Q: What does PET-MAD-S 1.6 (machine-learned potential) give for Sn6CO2 (P-31m) (remark: doubtful: it relaxed to a cell whose proportions differ from the given one's by over 8%; without LO-TO splitting)?
A: The highest Γ-point phonon frequency is 258 cm^-1.

Q: What does PET-MAD-S 1.6 (machine-learned potential) give for Ti5Mo3C2N2 (C2) (remark: without LO-TO splitting)?
A: The highest Γ-point phonon frequency is 707 cm^-1.

Q: What does SevenNet-l3i5 (machine-learned potential) give for tetragonal ordered CoPdSb₀.₅As₀.₅ (#99) (remark: without LO-TO splitting)?
A: The highest Γ-point phonon frequency is 242 cm^-1.

Task: estimate the SevenNet-l3i5+D3(BJ) (machine-learned potential) result for In4GaN5 (I-4) (remark: without LO-TO splitting).
Answer: highest Γ-point phonon frequency 577 cm^-1

Q: What does PET-OMAD-S+D3(BJ) (machine-learned potential) give for triclinic C₄H₆O₂Se₂ (#2) (with the lattice vectors of C₄H₆O₂S₂) (remark: without LO-TO splitting)?
A: The highest Γ-point phonon frequency is 3084 cm^-1.

Task: estimate the DFT (PBEsol) result for cubic Tl₂SnBr₆ (#225) (remark: without LO-TO splitting).
Answer: highest Γ-point phonon frequency 214 cm^-1

Task: estimate the PET-OMat-S (machine-learned potential) result for Ir3Ni2Cu (P4mm) (remark: without LO-TO splitting).
Answer: highest Γ-point phonon frequency 257 cm^-1

Task: estimate the MACE-MPA-0 (machine-learned potential) result for hexagonal UHg₂ (#191) ((0001) biaxial strain, ε = +1.2%) (remark: without LO-TO splitting).
Answer: highest Γ-point phonon frequency 109 cm^-1

Task: estimate the rVV10 result for monoclinic HfTaSeTe₃ (#6) (remark: without LO-TO splitting).
Answer: highest Γ-point phonon frequency 200 cm^-1

Q: What does PET-OMat-S (machine-learned potential) give for Ru2Co5Ni3 (P3m1) (remark: without LO-TO splitting)?
A: The highest Γ-point phonon frequency is 282 cm^-1.

Q: What does PET-OMat-S+D3(BJ) (machine-learned potential) give for rhombohedral COTe (#160) (under an applied pressure of 2 GPa) (remark: without LO-TO splitting)?
A: The highest Γ-point phonon frequency is 1925 cm^-1.

Task: estimate the PET-OMAD-S (machine-learned potential) result for CaRu2BPb2 (P4/mmm) (remark: without LO-TO splitting).
Answer: highest Γ-point phonon frequency 498 cm^-1